crystal  system  functional  remark  result
outward N diffusion at the C49-TiSi₂(021) surface with Si termination  axes a < c < b, 1.2 N atoms/nm², from its most stable site 2.37 to 4.73 Å deep to that up to 2.37 Å deep  r²SCAN+rVV10 + harmonic transition-state theory on rescaled rev-vdW-DF2 geometries and vibrations  not checked against measurements; the real surface would probably be partly covered by its own adatoms  log₁₀[k(200 °C)/s⁻¹] 1.1; log₁₀[k(300 °C)/s⁻¹] 3.2; log₁₀[k(400 °C)/s⁻¹] 4.6
H penetration into Ru(101̄0)  the most weakly bound atom of an adsorbed layer of 10.1 H atoms/nm² (7 per cell), with the others left on the surface, from its most stable site on the surface to that up to 2.15 Å deep, no tunneling  RPBE + harmonic transition-state theory on rescaled rev-vdW-DF2 geometries and vibrations  not checked against measurements  log₁₀[k(200 °C)/s⁻¹] 2.2; log₁₀[k(300 °C)/s⁻¹] 4.1; log₁₀[k(400 °C)/s⁻¹] 5.4
hydrogen in-diffusion at the stepped Rh(211) surface  the most weakly bound atom of an adsorbed layer of 9.9 H atoms/nm² (7 per cell), with the others left on the surface, from its most stable site on the surface to that up to 2.15 Å deep, no tunneling  rev-vdW-DF2 + harmonic transition-state theory  not checked against measurements; the saddle leads to a state with another adatom moved  log₁₀[k(200 °C)/s⁻¹] 4.0; log₁₀[k(300 °C)/s⁻¹] 5.6; log₁₀[k(400 °C)/s⁻¹] 6.7
outward H diffusion at Pd(111)  the most weakly bound atom of an adsorbed layer of 10.1 H atoms/nm² (6 per cell), with the others left on the surface, from its most stable site up to 2.15 Å deep to that on the surface, no tunneling  BEEF-vdW + harmonic transition-state theory on rescaled rev-vdW-DF2 geometries and vibrations  not checked against measurements  log₁₀[k(200 °C)/s⁻¹] 11.7; log₁₀[k(300 °C)/s⁻¹] 11.9; log₁₀[k(400 °C)/s⁻¹] 12.0
F penetration into NiSi(111) (Ni/Si termination)  axes b < a < c, the most weakly bound atom of an adsorbed layer of 10.4 F atoms/nm² (8 per cell), with the others left on the surface, from its most stable site on the surface to that up to 2.15 Å deep  r²SCAN+rVV10 + harmonic transition-state theory on rescaled rev-vdW-DF2 geometries and vibrations  not checked against measurements; metastable, as a structure with a displaced host atom lies lower; the saddle leads to a state with another adatom moved  log₁₀[k(200 °C)/s⁻¹] -24.9; log₁₀[k(300 °C)/s⁻¹] -18.3; log₁₀[k(400 °C)/s⁻¹] -13.7
GeS₂ (amorphous)  reaction Ge-S + H2S → Ge-SH + H-S of one molecule with one Ge-S bond, at one 2.15 Å bond picked for a low transition state, with the attacked Ge bonded to 3 S, and the leaving S to 2 Ge at an angle of 105° to the bond  transition-state theory on r²SCAN+rVV10  not checked against measurements; a learned potential made the glass; may be several orders of magnitude too high; the attacked bond doesn't fully break; no tunnelling or back reaction  log₁₀ of the elementary-step rate constant in s⁻¹ once the molecule has reached the bond, at 25 °C 0.3; log10 of the reaction rate per bond in s⁻¹ at 25 °C, in equilibrium with the gas at 1 bar 0.3
N out-diffusion at the Si/Ti-terminated TiSi(210) surface  axes b < c < a, 1.0 N atoms/nm², from its most stable site up to 2.15 Å deep to that on the surface  BEEF-vdW + harmonic transition-state theory on rescaled rev-vdW-DF2 geometries and vibrations  not checked against measurements; a lower route may have been missed  log₁₀[k(200 °C)/s⁻¹] 5.9; log₁₀[k(300 °C)/s⁻¹] 7.1; log₁₀[k(400 °C)/s⁻¹] 8.0
outward migration of N at the γ-TiAl(110) surface with Al termination  indices of the four-atom cell, 1.5 N atoms/nm², from its most stable site up to 2.15 Å deep to that on the surface  RPBE + harmonic transition-state theory on rescaled rev-vdW-DF2 geometries and vibrations  not checked against measurements  log₁₀[k(200 °C)/s⁻¹] -5.7; log₁₀[k(300 °C)/s⁻¹] -2.4; log₁₀[k(400 °C)/s⁻¹] -0.1
H penetration into Ti₅Si₃(0001) (Si/Ti termination)  2.1 H atoms/nm², from its most stable site on the surface to that up to 2.15 Å deep, no tunneling  r²SCAN+rVV10 + harmonic transition-state theory on rescaled rev-vdW-DF2 geometries and vibrations  not checked against measurements; the slab may have a lower magnetic state  log₁₀[k(200 °C)/s⁻¹] 4.3; log₁₀[k(300 °C)/s⁻¹] 5.9; log₁₀[k(400 °C)/s⁻¹] 7.0
inward diffusion of O at the Al/Ir-terminated IrAl(110) surface  the most weakly bound atom of an adsorbed layer of 5.9 O atoms/nm² (3 per cell), with the others left on the surface, from its most stable site on the surface to that up to 2.15 Å deep  BEEF-vdW + harmonic transition-state theory on rescaled rev-vdW-DF2 geometries and vibrations  not checked against measurements; rough, as the saddle is mainly a motion of other atoms; the saddle leads to a state with another adatom moved  log₁₀[k(200 °C)/s⁻¹] -15.6; log₁₀[k(300 °C)/s⁻¹] -10.6; log₁₀[k(400 °C)/s⁻¹] -7.1
hydrogenated amorphous silicon, with 10% H (modelled as H12Si108)  reaction Si-Si + HBr → Si-Br + H-Si of one molecule with one Si-Si bond, at one 2.43 Å bond picked for a low transition state, with the attacked Si bonded to 4 Si, and the leaving Si to 4 Si at angles of 94°, 104° and 126° to the bond  transition-state theory on r²SCAN+rVV10  not checked against measurements; a learned potential made the glass; may be several orders of magnitude too high; no tunnelling or back reaction  log₁₀ of the elementary-step rate constant in s⁻¹ once the molecule has reached the bond, at 25 °C 7.5
inward transport of atomic fluorine at the ZrSi₂ (021) facet terminated by silicon  axes c < a < b, the most weakly bound atom of an adsorbed layer of 9.8 F atoms/nm² (6 per cell), with the others left on the surface, from its most stable site on the surface to that up to 2.58 Å deep  BEEF-vdW + harmonic transition-state theory on rescaled rev-vdW-DF2 geometries and vibrations  not checked against measurements; a whole plane shifted sideways, so it may depend on the slab's size; the saddle leads to a state with another adatom moved  log₁₀[k(200 °C)/s⁻¹] -31.3; log₁₀[k(300 °C)/s⁻¹] -23.6; log₁₀[k(400 °C)/s⁻¹] -18.3
B out-diffusion at the Al/Ru-terminated RuAl(110) surface  1.3 B atoms/nm², from its most stable site 2.15 to 4.3 Å deep to that up to 2.15 Å deep  BEEF-vdW + harmonic transition-state theory on rescaled rev-vdW-DF2 geometries and vibrations  not checked against measurements  log₁₀[k(200 °C)/s⁻¹] 3.7; log₁₀[k(300 °C)/s⁻¹] 5.3; log₁₀[k(400 °C)/s⁻¹] 6.5
the gas-phase reaction CH3CH2N(CH3)CH3 → HN(CH3)2 + C2H4  -  transition-state theory on CCSD(T)//PBE0-D3(BJ) with Lindemann falloff  the same calculation in ωB97M-V missed its lab check on main-group rates  log10 of the first-order rate constant in s⁻¹ at 300 °C under 100 Pa of N₂ -11.6
inward transport of atomic chlorine at the ScSi (010) facet terminated by scandium  axes c < a < b, 1.7 Cl atoms/nm², from its most stable site on the surface to that 2.15 to 4.3 Å deep  rev-vdW-DF2 + harmonic transition-state theory  not checked against measurements; the saddle leads to a state with a displaced host atom  log₁₀[k(200 °C)/s⁻¹] -48.9; log₁₀[k(300 °C)/s⁻¹] -38.2; log₁₀[k(400 °C)/s⁻¹] -30.8
amorphous Al3O3N  reaction Al-O + H2 → Al-H + H-O of one molecule with one Al-O bond, at one 1.76 Å bond picked as typical, with the attacked Al bonded to 2 O and 2 N, and the leaving O to 3 Al at angles of 93° and 137° to the bond  transition-state theory on r²SCAN+rVV10  not checked against measurements; a learned potential made the glass; other bonds change too; may be several orders of magnitude too high; the search is unsure in glasses with a metal; the attacked bond doesn't fully break; no tunnelling or back reaction  log₁₀ of the elementary-step rate constant in s⁻¹ once the molecule has reached the bond, at 25 °C -15.7; log10 of the reaction rate per bond in s⁻¹ at 25 °C, in equilibrium with the gas at 1 bar -34.2
CaMgSi₂O₆ (amorphous)  reaction Mg-O + NH3 → Mg-NH2 + H-O of one molecule with one Mg-O bond, at one 2.01 Å bond picked for a low transition state, with the attacked Mg bonded to 4 O, and the leaving O to 1 Si, 2 Mg and 1 Ca at angles of 87°, 113° and 126° to the bond  transition-state theory on r²SCAN+rVV10  not checked against measurements; a learned potential made the glass; other bonds change too; the search is unsure in glasses with a metal; rough, as the saddle's unstable mode wasn't resolved; no tunnelling or back reaction  log₁₀ of the elementary-step rate constant in s⁻¹ once the molecule has reached the bond, at 400 °C 2.6; log10 of the reaction rate per bond in s⁻¹ at 400 °C, in equilibrium with the gas at 1 bar -2.2; log₁₀ of the elementary-step rate constant in s⁻¹ once the molecule has reached the bond, at 900 °C 6.9; log10 of the reaction rate per bond in s⁻¹ at 900 °C, in equilibrium with the gas at 1 bar 0.9
N penetration into Mo(100)  1.3 N atoms/nm², from its most stable site up to 2.15 Å deep to that 2.15 to 4.3 Å deep  rev-vdW-DF2 + harmonic transition-state theory  this method missed its lab check; run without spin, though it may be magnetic  log₁₀[k(200 °C)/s⁻¹] -3.5; log₁₀[k(300 °C)/s⁻¹] -0.6; log₁₀[k(400 °C)/s⁻¹] 1.4
Al₂SiO₅ (amorphous)  reaction Al-O + HBr → Al-Br + H-O of one molecule with one Al-O bond, at one 2.09 Å bond picked for a low transition state, with the attacked Al bonded to 5 O, and the leaving O to 1 Si and 2 Al at angles of 92° and 132° to the bond  transition-state theory on r²SCAN+rVV10  not checked against measurements; a learned potential made the glass; may be several orders of magnitude too high; the search is unsure in glasses with a metal; no tunnelling or back reaction  log₁₀ of the elementary-step rate constant in s⁻¹ once the molecule has reached the bond, at 25 °C 0.1; log10 of the reaction rate per bond in s⁻¹ at 25 °C, in equilibrium with the gas at 1 bar 0.1
outward diffusion of P at the Si-terminated TaSi2(10-12) surface  1.0 P atoms/nm², from its most stable site up to 2.15 Å deep to that on the surface  BEEF-vdW + harmonic transition-state theory on rescaled rev-vdW-DF2 geometries and vibrations  not checked against measurements; a host atom moved far off its site; metastable, as a structure with a displaced host atom lies over 1 eV lower; rough, as the saddle is mainly a motion of other atoms  log₁₀[k(200 °C)/s⁻¹] 9.9; log₁₀[k(300 °C)/s⁻¹] 10.4; log₁₀[k(400 °C)/s⁻¹] 10.8
ZrSiO₄ (amorphous)  reaction Si-O + NH3 → Si-NH2 + H-O of one molecule with one Si-O bond, at one 1.68 Å bond picked as typical, with the attacked Si bonded to 4 O, and the leaving O to 2 Si and 1 Zr at angles of 87° and 123° to the bond  transition-state theory on r²SCAN+rVV10  not checked against measurements; a learned potential made the glass; other bonds change too; the search is unsure in glasses with a metal; the highest of 3 saddles; includes the molecule's move from another atom, where it may react more easily; rough, as the saddle's unstable mode wasn't resolved; a higher saddle may lie on the way; no tunnelling or back reaction  log₁₀ of the elementary-step rate constant in s⁻¹ once the molecule has reached the bond, at 400 °C -5.7; log₁₀ of the elementary-step rate constant in s⁻¹ once the molecule has reached the bond, at 900 °C 2.1
outward B diffusion at Cu(110)  1.8 B atoms/nm², from its most stable site up to 2.15 Å deep to that on the surface  rev-vdW-DF2 + harmonic transition-state theory  not checked against measurements; a host atom moved far off its site; the saddle leads to a state with a displaced host atom  log₁₀[k(200 °C)/s⁻¹] 10.4; log₁₀[k(300 °C)/s⁻¹] 10.9; log₁₀[k(400 °C)/s⁻¹] 11.2
Na₂Si₂O₅ (amorphous)  reaction Na-O + H2 → Na-H + H-O of one molecule with one Na-O bond, at one 2.34 Å bond picked for a low transition state and for a low product, with the attacked Na bonded to 4 O, and the leaving O to 1 Si and 3 Na at angles of 101°, 104° and 135° to the bond  transition-state theory on r²SCAN+rVV10  not checked against measurements; a learned potential made the glass; other bonds change too; may be several orders of magnitude too high; the search is unsure in glasses with a metal; the attacked bond doesn't fully break; no tunnelling or back reaction  log₁₀ of the elementary-step rate constant in s⁻¹ once the molecule has reached the bond, at 25 °C -6.0; log10 of the reaction rate per bond in s⁻¹ at 25 °C, in equilibrium with the gas at 1 bar -10.4
H migration (outward) at Mo₃Si(110) (Si termination)  the most weakly bound atom of an adsorbed layer of 10.3 H atoms/nm² (7 per cell), with the others left on the surface, from its most stable site 2.15 to 4.3 Å deep to that up to 2.15 Å deep, no tunneling  rev-vdW-DF2 + harmonic transition-state theory  not checked against measurements  log₁₀[k(200 °C)/s⁻¹] 10.1; log₁₀[k(300 °C)/s⁻¹] 10.6; log₁₀[k(400 °C)/s⁻¹] 11.1
O out-diffusion at the Co/Si-terminated CoSi(100) surface  the most weakly bound atom of an adsorbed layer of 10.3 O atoms/nm² (8 per cell), with the others left on the surface, from its most stable site up to 2.15 Å deep to that on the surface  r²SCAN+rVV10 + harmonic transition-state theory on rescaled rev-vdW-DF2 geometries and vibrations  not checked against measurements; the slab may have a lower magnetic state; the highest saddle may be that of a move along the surface; the saddle leads to a state with another adatom moved  log₁₀[k(200 °C)/s⁻¹] 9.7; log₁₀[k(300 °C)/s⁻¹] 10.4; log₁₀[k(400 °C)/s⁻¹] 10.8
amorphous HfSiO4  reaction Si-O + H2S → Si-SH + H-O of one molecule with one Si-O bond, at one 1.61 Å bond picked for a low transition state and for a low product, with the attacked Si bonded to 4 O, and the leaving O to 1 Si and 1 Hf at an angle of 137° to the bond  transition-state theory on r²SCAN+rVV10  not checked against measurements; a learned potential made the glass; other bonds change too; the search is unsure in glasses with a metal; the highest of 2 saddles; includes the molecule's move from another atom, where it may react more easily; the attacked bond doesn't fully break; a higher saddle may lie on the way; no tunnelling or back reaction  log₁₀ of the elementary-step rate constant in s⁻¹ once the molecule has reached the bond, at 400 °C 8.6; log₁₀ of the elementary-step rate constant in s⁻¹ once the molecule has reached the bond, at 900 °C 10.2
outward diffusion of N at the Al-terminated Al3Ta(110) surface  1.4 N atoms/nm², from its most stable site 2.15 to 5 Å deep to that up to 2.15 Å deep  rev-vdW-DF2 + harmonic transition-state theory  not checked against measurements  log₁₀[k(200 °C)/s⁻¹] 1.6; log₁₀[k(300 °C)/s⁻¹] 3.6; log₁₀[k(400 °C)/s⁻¹] 5.0